First-principles data

Crystal & System & Theory & Remark & Bond strength (BDE, 0 K) [eV] \\
\hline
the gas-phase dissociation AlMe2(OEt) → AlMe(OEt) + CH3 & - & r²SCAN-D4//ωB97X-D3(BJ) & not checked against measurements & 3.24 \\
gas-phase bond fission of FeOBr yielding FeO + Br & - & CCSD(T)//ωB97X-D3(BJ) & not checked against measurements; some of this molecule's thresholds have a large triples correction & 3.60 \\
gas-phase dissociation La(OMe) → La + OCH3 & - & B2GP-PLYP-D3(BJ)//ωB97X-D3(BJ) & not checked against measurements; spin-contaminated; an atom's spin-orbit lowering may be too small & 5.03 \\
gas-phase dissociation SiH3CH2SiH2Me → SiH3CHSiH2CH3 + H & parent molecule: 1,3-disilabutane & r²SCAN-D4//ωB97X-D3(BJ) & not checked against measurements & 3.98 \\